Computed values

Ni<sub>4</sub>PtCoSi<sub>6</sub> in Pmm2 | HLE17 | computed bandgap energy 0.00 eV
Ag<sub>3</sub>NiO<sub>6</sub> in Cmmm, on the lattice of NiCu3O6 | HSE06 | computed bandgap energy 0.00 eV
Cd<sub>2</sub>Cu<sub>2</sub>Ba<sub>2</sub>Te<sub>5</sub> in P1 | PBEsol | computed bandgap energy 0.61 eV
V<sub>2</sub>WS<sub>2</sub>Se<sub>4</sub> in P3m1, spins ferromagnetic | LDA | computed bandgap energy 0.00 eV
Pd6IrPt in P4/mmm | LDA (VWN) | computed bandgap energy 0.00 eV
Mg<sub>4</sub>Hg<sub>2</sub>SeTe<sub>5</sub> in P3m1 | PBEsol+D3 | computed bandgap energy 0.21 eV
SnHg3S4 in P-43m, +2% biaxial strain in the (001) plane, other dimensions held | GW (G0W0 from r²SCAN) | computed bandgap energy 0.99 eV
ScAuV2O7 in C2 | mBJ | computed bandgap energy 1.97 eV
Ga4AlBP6 in P3m1 | r²SCAN0 | computed bandgap energy 2.42 eV
Al3BAs3Sb in Amm2 | r2SCAN | computed bandgap energy 1.04 eV
Tl<sub>4</sub>HClBr<sub>2</sub> in P2/m, on the lattice of Cs4HClBr2 | DD-RSH-CAM | computed bandgap energy 3.28 eV
Ag<sub>3</sub>Co<sub>5</sub> in Pmm2, on the lattice of Co5Pd3 | PBEsol | computed bandgap energy 0.00 eV
Sc<sub>4</sub>AsTe<sub>3</sub> in Cmmm | r²SCAN+rVV10 | computed bandgap energy 0.00 eV
ZnMg<sub>5</sub>S<sub>4</sub>Te<sub>2</sub> in P3m1 | HSE06 | computed bandgap energy 1.73 eV
HfSi<sub>6</sub>C<sub>7</sub> in Imm2 | AM05 | computed bandgap energy 0.78 eV
Ni<sub>4</sub>ZrSb in F-43m, -1.2% biaxial strain in the (001) plane | HSE06 | computed bandgap energy 0.00 eV
Mg<sub>4</sub>RbAs<sub>3</sub> in P4/mmm, on the lattice of RbMg4Sb3 | r2SCAN | computed bandgap energy 1.33 eV
FeCo3Pd in P1, Cm order | PBEsol | computed bandgap energy 0.00 eV
Hg<sub>2</sub>ZnSSe<sub>2</sub> in P3m1 | MS-PBEl | computed bandgap energy 0.00 eV
Al<sub>2</sub>CuPSe<sub>2</sub> in I-4m2 | MS-B86bl | computed bandgap energy 1.22 eV
Be<sub>3</sub>MgSe<sub>4</sub> in P-43m, -3% biaxial strain in the (001) plane | PBEsol+D3(BJ) | computed bandgap energy 2.36 eV
Cr3NbHf2N6 in P3m1 | HSE06 | computed bandgap energy 0.00 eV
C<sub>34</sub>H<sub>28</sub>N<sub>4</sub> in C2/m | SCC-DFTB+LJ (tight binding) | computed bandgap energy 1.87 eV
AlNiLa in C2/m, +2.25% shear strain between [010] and [100] | HISS+SOC | computed bandgap energy 0.00 eV; vs experimental value: unstrained AlNiLa (phase not stated): band gap = 0 eV (a metal, no gap)
MgTiO<sub>3</sub> (magnesium titanium trioxide) in I4/m | TPSS | computed bandgap energy 4.09 eV; vs experimental value: MgTiO3 (R-3): band gap = 3.7 eV (298 K)
Mg3LaZr2 in P4/mmm | WC | computed bandgap energy 0.00 eV
CrTi<sub>2</sub>HfC<sub>4</sub> in C2/m | SOGGA | computed bandgap energy 0.00 eV
In<sub>3</sub>La<sub>3</sub>Se<sub>2</sub>S<sub>4</sub> in P1 | evGW0@r²SCAN | computed bandgap energy 1.75 eV
Mg<sub>2</sub>AsP<sub>7</sub> in P1 | vdW-DF3-opt1 | computed bandgap energy 0.41 eV
K<sub>5</sub>CsAs<sub>2</sub> in P3m1 | SCAN+rVV10 | computed bandgap energy 0.35 eV
Ni<sub>2</sub>Sc<sub>2</sub>O<sub>7</sub> in Fd-3m | MGGAC | computed bandgap energy 1.07 eV
orthorhombic iron disilicide, at 2 GPa | LDA | computed bandgap energy 0.69 eV; vs experimental value: FeSi2 (Cmce) at ambient pressure: band gap = 0.87 eV (direct, optical absorption)